Relaxed structures from a DFT study of Be on Al's site next to Li on Al's site in AlN (P63mc)

They can include metastable forms and reference structures, such as a clean host or a free molecule. Learned potentials proposed many of the starting structures, and made any amorphous part.

A periodic cell (Al148BeLiN150, net moment 3 μB), relaxed in DD-r2SCAN (23.6% exact exchange):
300
Lattice="15.468 0 0 -7.734 13.3956 0 0 0 14.8518" pbc="T T T"
Al -0.002 1.787 0.001
Al 3.092 1.787 0.001
Al 6.188 1.786 0
Al 12.373 1.788 -0.001
Al 1.545 4.465 0.001
Al 4.64 4.465 0
Al -0.001 7.142 0
Al 3.093 7.144 0.002
Al 6.187 7.144 -0.001
Al -4.642 9.819 0.005
Al -1.545 9.823 0
Al 1.547 9.823 0.002
Al 4.64 9.824 0.003
Al 7.734 9.822 0.003
Al -6.192 12.504 0.002
Al -3.091 12.504 0.001
Al 0.001 12.503 0.002
Al 3.094 12.503 0.002
Al 6.185 12.503 0.003
N -0.002 1.786 1.892
N 3.093 1.786 1.892
N 6.188 1.785 1.89
N 9.281 1.787 1.89
N 12.374 1.786 1.89
N -1.549 4.465 1.889
N 1.546 4.465 1.891
N 4.64 4.465 1.891
N 7.735 4.462 1.885
N 10.828 4.46 1.874
N -3.089 7.141 1.872
N -0.001 7.143 1.891
N 3.094 7.144 1.893
N 6.187 7.144 1.889
N 9.281 7.143 1.888
N -4.642 9.819 1.903
N -1.545 9.822 1.89
N 1.548 9.823 1.893
N 4.643 9.822 1.893
N 7.738 9.82 1.895
N -6.191 12.504 1.89
N -3.091 12.503 1.89
N 0 12.502 1.893
N 3.095 12.502 1.893
N 6.188 12.501 1.894
Al 1.544 0.895 2.476
Al 4.641 0.895 2.474
Al 7.736 0.894 2.476
Al 10.828 0.894 2.477
Al 13.919 0.893 2.478
Al -0.003 3.573 2.475
Al 3.092 3.573 2.476
Al 6.188 3.572 2.472
Al 9.286 3.574 2.477
Al 12.37 3.573 2.479
Al -1.55 6.25 2.48
Al 7.732 6.246 2.467
Al 10.837 6.243 2.455
Al 1.545 6.251 2.477
Al 4.641 6.251 2.477
Al -3.085 8.916 2.467
Al 0.002 8.928 2.476
Al 3.096 8.93 2.478
Al 6.189 8.929 2.483
Al 9.276 8.922 2.482
Al -4.641 11.617 2.461
Al -1.545 11.608 2.476
Al 1.548 11.609 2.477
Al 4.641 11.609 2.48
Al 7.733 11.606 2.483
N 10.841 6.242 4.325
N 1.545 0.894 4.367
N 4.639 0.894 4.365
N 7.735 0.893 4.368
N 10.827 0.893 4.367
N 13.919 0.893 4.368
N -0.001 3.573 4.365
N 3.092 3.573 4.367
N 6.185 3.57 4.362
N 9.286 3.578 4.368
N 12.37 3.576 4.368
N 7.734 6.244 4.355
N -1.552 6.251 4.369
N 1.545 6.252 4.368
N 4.642 6.251 4.369
N -3.086 8.914 4.357
N 0.001 8.928 4.367
N 3.096 8.93 4.368
N 6.193 8.927 4.37
N 9.286 8.912 4.398
N -4.641 11.618 4.351
N -1.549 11.605 4.369
N 1.547 11.609 4.368
N 4.642 11.608 4.371
N 7.738 11.604 4.37
Al 3.091 1.788 4.95
Al 6.188 1.786 4.947
Al 4.64 4.465 4.95
Al 7.734 4.459 4.946
Al 9.305 7.104 4.911
Al -4.629 9.825 4.867
Al -1.548 9.815 4.947
Al -6.192 12.504 4.949
Al -3.093 12.505 4.943
Al -0.004 1.788 4.95
Al 9.284 1.793 4.954
Al 12.371 1.793 4.954
Al -1.55 4.465 4.953
Al 1.544 4.466 4.95
Al 10.83 4.486 4.983
Al -3.111 7.122 4.989
Al -0.007 7.14 4.954
Al 3.093 7.144 4.951
Al 6.194 7.143 4.952
Al 1.548 9.822 4.95
Al 4.645 9.821 4.958
Al 7.735 9.82 4.999
Al 0.001 12.502 4.951
Al 3.095 12.504 4.953
Al 6.189 12.502 4.958
N -0.003 1.791 6.841
N 3.091 1.788 6.843
N 6.186 1.783 6.839
N 9.281 1.797 6.844
N 12.367 1.803 6.844
N 7.72 4.445 6.836
N -1.544 4.461 6.84
N 1.545 4.465 6.841
N 4.638 4.464 6.842
N 9.365 6.868 6.802
N -0.009 7.14 6.845
N 3.092 7.143 6.843
N 6.198 7.139 6.845
N -1.555 9.816 6.842
N 1.542 9.823 6.842
N 4.633 9.819 6.847
N -4.448 9.933 6.769
N -6.192 12.513 6.843
N -3.09 12.512 6.838
N -0.003 12.502 6.843
N 3.092 12.506 6.844
N 6.184 12.516 6.848
N 10.822 4.521 6.86
N -3.131 7.104 6.868
N 7.698 9.847 6.857
Li 9.299 8.837 7.288
Al 1.537 0.904 7.427
Al 4.641 0.905 7.425
Al 7.739 0.898 7.424
Al 10.827 0.902 7.424
Al 13.913 0.905 7.426
Al -0.005 3.575 7.426
Al 3.09 3.576 7.426
Al 6.18 3.564 7.425
Al 9.299 3.603 7.423
Al 12.356 3.605 7.423
Al -1.574 6.241 7.426
Al 7.711 6.209 7.44
Al 1.541 6.25 7.425
Al 4.64 6.252 7.425
Al 0.004 8.922 7.426
Al 3.092 8.929 7.426
Al 6.203 8.936 7.427
Al -1.548 11.606 7.427
Al 1.547 11.611 7.425
Al 4.642 11.61 7.424
Al 7.73 11.595 7.427
Al -4.647 11.684 7.448
Be 10.906 6.218 7.49
Al -3.049 8.844 7.456
N 1.545 0.895 9.319
N 4.638 0.895 9.317
N 7.731 0.893 9.316
N 10.826 0.893 9.316
N 13.919 0.899 9.318
N 0.002 3.572 9.318
N 3.092 3.573 9.317
N 6.181 3.569 9.316
N 9.276 3.572 9.317
N 12.379 3.57 9.316
N -1.541 6.249 9.32
N 7.724 6.243 9.317
N 10.843 6.243 9.278
N 1.547 6.251 9.317
N 4.64 6.251 9.317
N -3.086 8.928 9.327
N 0 8.93 9.316
N 3.087 8.929 9.318
N 6.173 8.928 9.324
N -4.642 11.62 9.321
N -1.55 11.609 9.318
N 1.545 11.609 9.317
N 4.638 11.61 9.318
N 7.729 11.623 9.325
N 9.283 8.93 9.507
Al -0.004 1.79 9.902
Al 3.091 1.79 9.902
Al 6.188 1.786 9.902
Al 9.281 1.789 9.896
Al 12.371 1.791 9.897
Al -1.547 4.464 9.898
Al 1.545 4.466 9.901
Al 4.637 4.465 9.901
Al 7.73 4.452 9.901
Al 10.833 4.478 9.867
Al -3.107 7.121 9.883
Al -0.001 7.141 9.899
Al 3.091 7.143 9.901
Al 6.183 7.145 9.905
Al 9.307 7.058 9.875
Al -1.536 9.823 9.906
Al 1.545 9.824 9.902
Al 4.628 9.825 9.901
Al -4.582 9.856 9.921
Al 7.679 9.854 9.902
Al -6.197 12.511 9.912
Al -3.086 12.513 9.908
Al 0.001 12.504 9.9
Al 3.092 12.505 9.899
Al 6.178 12.514 9.9
N -0.001 1.786 11.794
N 3.093 1.786 11.793
N 6.186 1.785 11.792
N 9.279 1.785 11.789
N 12.372 1.785 11.79
N -1.546 4.464 11.79
N 1.547 4.465 11.793
N 4.639 4.465 11.792
N 7.731 4.465 11.79
N 10.827 4.466 11.778
N -3.092 7.144 11.787
N 0.002 7.146 11.791
N 3.093 7.145 11.793
N 6.185 7.144 11.794
N 9.281 7.146 11.774
N -4.639 9.827 11.797
N -1.546 9.824 11.794
N 1.545 9.824 11.793
N 4.637 9.824 11.793
N 7.73 9.826 11.793
N -6.188 12.504 11.799
N -3.095 12.503 11.796
N -0.002 12.502 11.792
N 3.092 12.503 11.792
N 6.184 12.504 11.793
Al 1.545 0.898 12.38
Al 4.64 0.896 12.379
Al 7.735 0.894 12.376
Al 10.826 0.894 12.374
Al 13.918 0.896 12.377
Al -0.002 3.573 12.377
Al 3.092 3.573 12.378
Al 6.186 3.572 12.377
Al 9.284 3.572 12.365
Al 12.372 3.573 12.366
Al -1.546 6.249 12.368
Al 10.833 6.247 12.364
Al 1.546 6.251 12.377
Al 4.638 6.25 12.378
Al 7.731 6.25 12.371
Al -3.087 8.922 12.377
Al 0.002 8.929 12.378
Al 3.092 8.93 12.378
Al 6.18 8.929 12.378
Al 9.277 8.929 12.373
Al -4.642 11.617 12.388
Al -1.545 11.61 12.379
Al 1.546 11.61 12.377
Al 4.637 11.611 12.377
Al 7.729 11.615 12.381
N 1.546 0.894 14.269
N 4.639 0.893 14.269
N 7.734 0.892 14.267
N 10.827 0.893 14.266
N 13.92 0.892 14.268
N 0 3.572 14.268
N 3.093 3.572 14.268
N 6.186 3.572 14.267
N 9.28 3.57 14.258
N 12.375 3.571 14.259
N -1.545 6.25 14.26
N 1.547 6.251 14.268
N 4.64 6.251 14.268
N 7.735 6.252 14.262
N 10.825 6.251 14.257
N -3.095 8.932 14.267
N 0 8.93 14.268
N 3.094 8.93 14.269
N 6.188 8.931 14.268
N 9.281 8.93 14.263
N -4.641 11.608 14.275
N -1.546 11.61 14.269
N 1.546 11.609 14.269
N 4.64 11.609 14.269
N 7.732 11.608 14.269
Al -1.549 4.465 14.849
Al 7.736 4.463 14.846
Al 10.827 4.461 14.84
Al -3.091 7.14 14.84
Al 9.281 7.143 14.848
Al 9.281 1.787 14.85

A periodic cell (Al148BeLiN150, charge -1, net moment 2 μB), relaxed in DD-r2SCAN (23.6% exact exchange):
300
Lattice="15.468 0 0 -7.734 13.3956 0 0 0 14.8518" pbc="T T T"
Al -0.004 1.787 0.001
Al 9.313 1.788 0.015
Al 12.38 1.787 0
Al -1.546 4.468 0.001
Al 1.551 4.464 0
Al 10.827 4.467 0
Al -3.089 7.15 0
Al -0.001 7.148 0
Al 3.085 7.155 0
Al 9.286 7.151 0.002
Al -4.635 9.822 0.001
Al 7.734 9.825 -0.001
Al -1.533 9.854 -0.001
Be -0.021 12.429 0.049
Al 6.18 12.502 -0.001
N -0.008 1.789 1.895
N 3.076 1.79 1.896
N 9.29 1.792 1.894
N 12.376 1.789 1.893
N -1.549 4.466 1.894
N 1.542 4.467 1.894
N 4.63 4.477 1.895
N 7.746 4.481 1.898
N 10.828 4.466 1.893
N -3.094 7.141 1.893
N -0.002 7.141 1.893
N 3.087 7.149 1.894
N 6.186 7.147 1.893
N 9.285 7.149 1.895
N -4.643 9.815 1.895
N -1.549 9.813 1.895
N 1.544 9.817 1.892
N 4.638 9.825 1.892
N 7.733 9.823 1.893
N -6.19 12.501 1.893
N -3.103 12.486 1.899
N -0.002 12.485 1.852
N 3.093 12.506 1.893
N 6.184 12.504 1.892
N 6.189 1.786 2.099
Al 7.787 0.827 2.445
Al -1.531 11.614 2.44
Al 1.526 11.612 2.438
Al 1.537 0.892 2.471
Al 4.585 0.857 2.459
Al 10.835 0.89 2.474
Al 13.919 0.892 2.476
Al -0.002 3.573 2.475
Al 3.09 3.573 2.471
Al 6.188 3.635 2.464
Al 9.28 3.577 2.478
Al 12.374 3.574 2.476
Al -1.547 6.252 2.476
Al 1.544 6.252 2.474
Al 4.633 6.261 2.47
Al 7.738 6.263 2.474
Al 10.829 6.253 2.476
Al -3.092 8.93 2.472
Al -0.003 8.93 2.47
Al 3.087 8.935 2.471
Al 6.184 8.933 2.472
Al 9.28 8.932 2.477
Al -4.643 11.601 2.468
Al 4.634 11.611 2.47
Al 7.732 11.61 2.472
N 7.735 0.891 4.349
N 1.542 0.892 4.366
N 4.634 0.892 4.358
N 10.827 0.895 4.365
N 13.919 0.893 4.368
N -0.002 3.572 4.368
N 3.091 3.573 4.367
N 6.187 3.579 4.361
N 9.281 3.574 4.369
N 12.374 3.572 4.368
N -1.548 6.25 4.369
N 1.546 6.251 4.368
N 4.639 6.254 4.366
N 7.733 6.255 4.368
N 10.826 6.251 4.369
N -3.097 8.927 4.366
N -0.001 8.927 4.364
N 3.094 8.931 4.365
N 6.186 8.932 4.366
N 9.278 8.93 4.369
N -4.646 11.606 4.365
N -1.548 11.606 4.354
N 1.546 11.609 4.352
N 4.64 11.61 4.364
N 7.731 11.609 4.366
Al 3.089 1.787 4.947
Al 6.185 1.785 4.934
Al 9.279 1.786 4.944
Al 4.636 4.468 4.948
Al 7.735 4.469 4.949
Al 3.092 7.147 4.949
Al 6.185 7.146 4.95
Al -4.641 9.823 4.949
Al -1.548 9.824 4.938
Al 1.545 9.826 4.939
Al 4.638 9.824 4.948
Al -6.189 12.501 4.948
Al -3.092 12.496 4.936
Al -0.003 12.495 4.933
Al 3.088 12.499 4.939
Al 6.185 12.501 4.95
Al -0.002 1.785 4.951
Al 12.373 1.786 4.951
Al -1.547 4.465 4.952
Al 1.545 4.466 4.95
Al 10.828 4.466 4.952
Al -3.094 7.145 4.951
Al -0.001 7.145 4.95
Al 9.28 7.146 4.952
Al 7.732 9.824 4.951
N -0.001 1.786 6.842
N 3.094 1.785 6.838
N 6.186 1.786 6.827
N 9.278 1.785 6.836
N 12.373 1.786 6.842
N -1.547 4.465 6.843
N 1.546 4.465 6.842
N 4.641 4.465 6.839
N 7.732 4.465 6.84
N 10.827 4.465 6.842
N -3.094 7.143 6.843
N -0.001 7.143 6.842
N 3.093 7.144 6.841
N 6.186 7.145 6.842
N 9.28 7.144 6.843
N -4.641 9.823 6.841
N -1.548 9.821 6.832
N 1.546 9.822 6.833
N 4.639 9.823 6.841
N 7.732 9.823 6.843
N -6.189 12.502 6.84
N -3.096 12.503 6.83
N -0.001 12.503 6.829
N 3.094 12.502 6.832
N 6.186 12.502 6.842
Al 1.548 0.892 7.426
Al 4.643 0.891 7.424
Al 7.729 0.892 7.42
Al 10.825 0.89 7.422
Al 13.921 0.892 7.427
Al 0 3.572 7.428
Al 3.094 3.571 7.426
Al 6.186 3.568 7.426
Al 9.279 3.571 7.424
Al 12.373 3.572 7.428
Al -1.547 6.252 7.427
Al 1.547 6.251 7.427
Al 4.64 6.25 7.428
Al 7.732 6.251 7.428
Al 10.827 6.251 7.428
Al -3.092 8.932 7.425
Al -0.001 8.933 7.423
Al 3.091 8.931 7.425
Al 6.185 8.931 7.428
Al 9.281 8.931 7.428
Al -4.639 11.611 7.425
Al -1.549 11.608 7.413
Al 1.546 11.609 7.414
Al 4.637 11.61 7.425
Al 7.734 11.61 7.428
N 1.548 0.892 9.315
N 4.645 0.892 9.314
N 7.731 0.893 9.311
N 10.827 0.89 9.312
N 13.922 0.892 9.317
N 0.001 3.572 9.317
N 3.095 3.571 9.314
N 6.187 3.566 9.316
N 9.281 3.571 9.313
N 12.374 3.572 9.318
N 4.64 6.25 9.317
N -1.547 6.251 9.318
N 1.547 6.251 9.317
N 7.733 6.25 9.317
N 10.828 6.251 9.318
N -3.092 8.931 9.316
N -0.001 8.932 9.314
N 3.092 8.931 9.316
N 6.186 8.93 9.319
N 9.281 8.931 9.318
N -4.638 11.611 9.315
N -1.55 11.606 9.297
N 1.549 11.607 9.3
N 4.638 11.61 9.317
N 7.734 11.61 9.319
Al 0.003 1.784 9.904
Al 3.099 1.783 9.907
Al 6.186 1.783 9.922
Al 9.279 1.784 9.896
Al 12.373 1.784 9.901
Al -1.546 4.465 9.903
Al 1.55 4.464 9.905
Al 4.642 4.461 9.909
Al 7.732 4.462 9.907
Al 10.826 4.464 9.904
Al -3.093 7.147 9.904
Al 0.001 7.147 9.903
Al 3.094 7.145 9.905
Al 6.186 7.142 9.907
Al 9.28 7.144 9.904
Al -4.638 9.826 9.905
Al -1.546 9.83 9.908
Al 1.545 9.828 9.906
Al 4.638 9.824 9.905
Al 7.734 9.823 9.905
Al -6.183 12.502 9.907
Al -3.086 12.5 9.911
Al -0.003 12.493 9.884
Al 3.086 12.499 9.906
Al 6.186 12.501 9.905
N 0 1.785 11.792
N 3.094 1.787 11.788
N 6.195 1.778 11.82
N 9.282 1.783 11.784
N 12.375 1.786 11.79
N -1.547 4.465 11.793
N 1.547 4.465 11.794
N 4.641 4.463 11.792
N 7.739 4.465 11.788
N 10.827 4.464 11.795
N -3.093 7.145 11.794
N 0 7.144 11.792
N 3.093 7.147 11.794
N 6.187 7.143 11.796
N 9.282 7.145 11.792
N -4.639 9.822 11.792
N -1.545 9.827 11.795
N 1.544 9.829 11.794
N 4.638 9.824 11.794
N 7.733 9.823 11.795
N -6.183 12.501 11.797
N -3.082 12.494 11.791
N -0.001 12.487 11.752
N 3.084 12.501 11.795
N 6.184 12.501 11.795
Al 7.738 0.856 12.347
Al 1.553 0.894 12.386
Al 4.637 0.881 12.426
Al 10.826 0.891 12.376
Al 13.922 0.892 12.378
Al 0.002 3.571 12.379
Al 3.099 3.567 12.384
Al 6.192 3.572 12.426
Al 9.275 3.566 12.378
Al 12.374 3.571 12.378
Al 4.639 6.247 12.386
Al 7.735 6.248 12.385
Al -1.546 6.253 12.378
Al 1.547 6.252 12.379
Al 10.828 6.252 12.378
Al -3.088 8.937 12.383
Al -0.002 8.934 12.382
Al 3.086 8.936 12.382
Al 6.185 8.93 12.381
Al 9.284 8.932 12.38
Al -4.627 11.611 12.39
Al -1.527 11.62 12.424
Al 1.522 11.619 12.413
Al 4.631 11.611 12.383
Al 7.736 11.611 12.382
N 7.932 0.677 14.232
N 4.55 0.832 14.263
N 1.525 0.895 14.272
N 10.843 0.897 14.265
N 13.919 0.894 14.268
N -0.003 3.574 14.27
N 3.089 3.574 14.272
N 9.283 3.566 14.271
N 12.376 3.574 14.269
N 6.202 3.666 14.269
N -1.547 6.25 14.269
N 1.542 6.252 14.27
N 4.627 6.268 14.274
N 7.748 6.271 14.273
N 10.831 6.252 14.27
N -3.087 8.931 14.272
N -0.002 8.924 14.268
N 3.08 8.943 14.271
N 6.183 8.935 14.271
N 9.282 8.932 14.27
N -4.64 11.59 14.275
N -1.502 11.622 14.296
N 1.504 11.633 14.286
N 4.627 11.616 14.272
N 7.731 11.611 14.271
Li 6.139 1.785 14.669
Al 3.106 1.772 14.843
Al 4.657 4.457 14.843
Al 7.724 4.469 14.848
Al 6.185 7.142 14.848
Al 1.523 9.855 14.849
Al -6.175 12.503 14.847
Al -3.058 12.506 14.845
Al 3.051 12.501 14.849
Al 4.63 9.829 14.85

A periodic cell (Al148BeLiN150, charge -2, net moment 1 μB), relaxed in DD-r2SCAN (23.6% exact exchange):
300
Lattice="15.468 0 0 -7.734 13.3956 0 0 0 14.8518" pbc="T T T"
Al -0.003 1.786 0.004
Al 9.295 1.783 0.029
Al 12.374 1.786 0.004
Al -1.548 4.467 0.003
Al 1.553 4.462 0.001
Al 7.709 4.458 0
Al 10.819 4.463 0.003
Al -0.002 7.149 0.003
Al 9.283 7.149 0.005
Al -3.091 7.15 0.003
Al 3.086 7.154 0.003
Al -4.633 9.827 0.004
Al 4.63 9.828 0
Al 7.735 9.825 0.001
Al -1.533 9.861 0.001
Al 1.524 9.857 0.001
Al 3.048 12.502 0.001
Al 6.18 12.503 0.001
Li 6.068 1.832 0.053
Be -0.017 12.443 0.058
N -0.006 1.787 1.897
N 3.084 1.788 1.896
N 9.289 1.79 1.903
N 12.375 1.787 1.896
N -1.549 4.465 1.896
N 1.544 4.466 1.895
N 4.636 4.472 1.896
N 7.742 4.477 1.899
N 10.827 4.466 1.896
N -3.094 7.142 1.895
N -0.002 7.141 1.895
N 3.09 7.148 1.896
N 6.187 7.148 1.893
N 9.283 7.148 1.898
N -4.643 9.818 1.897
N -1.548 9.815 1.897
N 1.546 9.819 1.895
N 4.639 9.824 1.893
N 7.733 9.824 1.894
N -6.19 12.502 1.893
N -3.099 12.494 1.9
N 0 12.492 1.857
N 3.095 12.505 1.895
N 6.186 12.503 1.894
N 6.197 1.783 2.03
Al 7.713 0.869 2.441
Al -1.529 11.626 2.437
Al 1.519 11.623 2.441
Al 1.553 0.895 2.47
Al 4.664 0.899 2.451
Al 10.823 0.891 2.477
Al 13.92 0.893 2.477
Al 6.191 3.548 2.456
Al 0.001 3.572 2.475
Al 3.102 3.567 2.467
Al 9.27 3.57 2.477
Al 12.371 3.572 2.477
Al 4.639 6.246 2.47
Al 7.733 6.249 2.473
Al -1.548 6.252 2.476
Al 1.547 6.251 2.474
Al 10.826 6.251 2.476
Al -3.091 8.934 2.472
Al -0.002 8.934 2.471
Al 3.088 8.934 2.472
Al 6.185 8.93 2.473
Al 9.282 8.932 2.477
Al -4.632 11.613 2.467
Al 4.633 11.612 2.471
Al 7.735 11.612 2.472
N 1.539 0.892 4.367
N 4.619 0.882 4.373
N 7.757 0.878 4.372
N 10.835 0.893 4.369
N 13.92 0.892 4.37
N -0.003 3.573 4.369
N 3.091 3.574 4.367
N 6.188 3.597 4.376
N 9.283 3.574 4.372
N 12.375 3.573 4.37
N -1.548 6.25 4.37
N 1.545 6.251 4.369
N 4.638 6.258 4.367
N 7.736 6.259 4.369
N 10.828 6.251 4.37
N -3.096 8.927 4.368
N 0 8.926 4.366
N 3.095 8.93 4.367
N 6.186 8.932 4.368
N 9.278 8.931 4.371
N -4.648 11.603 4.366
N -1.547 11.605 4.356
N 1.551 11.604 4.356
N 4.642 11.609 4.366
N 7.731 11.609 4.368
Al 0 1.785 4.949
Al 3.094 1.782 4.942
Al 6.19 1.783 4.88
Al 9.278 1.78 4.943
Al 1.549 4.464 4.947
Al 4.642 4.466 4.943
Al 7.73 4.467 4.946
Al 0 7.146 4.95
Al 3.093 7.146 4.948
Al 6.186 7.144 4.948
Al -4.641 9.824 4.948
Al -1.547 9.828 4.937
Al 1.546 9.826 4.939
Al 4.639 9.824 4.948
Al -6.186 12.502 4.946
Al -3.093 12.501 4.932
Al 0.002 12.499 4.931
Al 3.088 12.5 4.939
Al 6.186 12.501 4.95
Al 12.373 1.785 4.952
Al -1.547 4.465 4.952
Al 10.825 4.464 4.951
Al -3.094 7.145 4.951
Al 9.28 7.145 4.951
Al 7.733 9.824 4.95
N -0.002 1.786 6.842
N 3.088 1.787 6.838
N 6.187 1.786 6.808
N 9.286 1.787 6.839
N 12.375 1.786 6.844
N -1.548 4.465 6.844
N 1.543 4.466 6.84
N 4.636 4.469 6.839
N 7.737 4.469 6.841
N 10.83 4.467 6.843
N -3.094 7.143 6.844
N -0.001 7.143 6.843
N 3.092 7.145 6.841
N 6.186 7.146 6.841
N 9.281 7.146 6.844
N -4.641 9.822 6.842
N -1.548 9.818 6.832
N 1.547 9.82 6.835
N 4.64 9.823 6.843
N 7.733 9.824 6.844
N -6.189 12.501 6.84
N -3.096 12.497 6.831
N 0.001 12.496 6.832
N 3.095 12.501 6.835
N 6.187 12.502 6.844
Al 1.549 0.893 7.424
Al 4.647 0.894 7.403
Al 7.726 0.893 7.401
Al 10.825 0.891 7.423
Al 13.921 0.893 7.428
Al 0.001 3.572 7.427
Al 3.094 3.571 7.42
Al 6.186 3.563 7.406
Al 9.279 3.571 7.421
Al 12.373 3.572 7.428
Al 4.639 6.25 7.425
Al -1.547 6.252 7.428
Al 1.547 6.251 7.426
Al 7.732 6.25 7.426
Al 10.827 6.251 7.428
Al -3.092 8.932 7.425
Al -0.001 8.933 7.423
Al 3.09 8.931 7.426
Al 6.186 8.93 7.428
Al 9.281 8.931 7.428
Al -4.637 11.612 7.423
Al -1.549 11.608 7.41
Al 1.545 11.608 7.415
Al 4.637 11.61 7.427
Al 7.735 11.61 7.428
N 1.545 0.891 9.313
N 4.642 0.892 9.299
N 7.731 0.892 9.296
N 10.828 0.89 9.314
N 13.921 0.892 9.319
N -0.001 3.572 9.317
N 3.091 3.573 9.307
N 6.186 3.568 9.301
N 9.282 3.571 9.31
N 12.373 3.572 9.319
N -1.548 6.251 9.319
N 1.546 6.252 9.317
N 4.64 6.253 9.314
N 7.733 6.253 9.315
N 10.827 6.251 9.319
N -3.093 8.931 9.317
N -0.001 8.932 9.315
N 3.092 8.931 9.317
N 6.186 8.931 9.32
N 9.28 8.931 9.319
N -4.641 11.61 9.312
N -1.549 11.604 9.295
N 1.55 11.606 9.301
N 4.638 11.61 9.319
N 7.734 11.61 9.32
Al 0.003 1.784 9.905
Al 3.1 1.784 9.898
Al 6.186 1.783 9.906
Al 9.274 1.782 9.893
Al 12.371 1.784 9.904
Al -1.547 4.465 9.905
Al 1.55 4.463 9.904
Al 4.642 4.46 9.899
Al 7.729 4.46 9.899
Al 10.823 4.463 9.906
Al -3.094 7.147 9.906
Al 0 7.148 9.904
Al 3.094 7.144 9.906
Al 6.186 7.141 9.907
Al 9.278 7.144 9.906
Al -4.638 9.828 9.906
Al -1.547 9.832 9.909
Al 1.544 9.829 9.908
Al 4.637 9.824 9.907
Al 7.734 9.824 9.907
Al -6.182 12.503 9.907
Al -3.086 12.504 9.904
Al -0.004 12.498 9.881
Al 3.085 12.5 9.908
Al 6.185 12.502 9.907
N -0.002 12.491 11.749
N -0.002 1.786 11.793
N 3.09 1.79 11.775
N 6.192 1.781 11.793
N 9.277 1.782 11.78
N 12.372 1.786 11.793
N -1.549 4.465 11.795
N 1.544 4.466 11.792
N 4.635 4.465 11.778
N 7.739 4.466 11.777
N 10.825 4.463 11.796
N -3.094 7.146 11.795
N -0.001 7.145 11.793
N 3.092 7.147 11.794
N 6.186 7.143 11.796
N 9.28 7.145 11.793
N -4.64 9.824 11.793
N -1.545 9.828 11.795
N 1.543 9.829 11.794
N 4.638 9.825 11.796
N 7.733 9.824 11.796
N -6.183 12.502 11.796
N -3.082 12.494 11.78
N 3.084 12.502 11.796
N 6.184 12.501 11.797
Al 1.558 0.897 12.386
Al 4.641 0.888 12.421
Al 7.722 0.863 12.358
Al 10.818 0.892 12.38
Al 13.92 0.894 12.381
Al 0.002 3.571 12.381
Al 3.101 3.566 12.381
Al 6.187 3.567 12.42
Al 9.268 3.564 12.38
Al 12.371 3.571 12.381
Al 4.639 6.242 12.387
Al 7.733 6.241 12.387
Al -1.547 6.253 12.381
Al 1.547 6.251 12.381
Al 10.825 6.251 12.381
Al -3.088 8.939 12.385
Al -0.002 8.936 12.385
Al 3.085 8.936 12.385
Al 6.184 8.929 12.383
Al 9.284 8.932 12.383
Al -4.622 11.617 12.392
Al -1.529 11.626 12.424
Al 1.518 11.623 12.417
Al 4.629 11.612 12.386
Al 7.738 11.612 12.384
N 7.937 0.667 14.227
N 4.537 0.832 14.235
N 6.194 3.684 14.238
N 1.521 0.897 14.272
N 10.839 0.898 14.268
N 13.916 0.895 14.27
N -0.005 3.575 14.271
N 3.087 3.576 14.268
N 9.279 3.563 14.271
N 12.373 3.574 14.272
N -1.548 6.25 14.27
N 1.541 6.252 14.271
N 4.623 6.271 14.273
N 7.749 6.271 14.273
N 10.83 6.251 14.272
N -3.087 8.931 14.273
N -0.003 8.924 14.27
N 3.08 8.942 14.273
N 6.183 8.935 14.272
N 9.283 8.932 14.272
N -4.638 11.591 14.276
N -1.503 11.624 14.294
N 1.509 11.627 14.286
N 4.629 11.616 14.274
N 7.732 11.611 14.273
Al 3.114 1.769 14.845
Al 4.663 4.453 14.845
Al 6.185 7.138 14.849
Al -6.171 12.506 14.848
Al -3.052 12.526 14.849
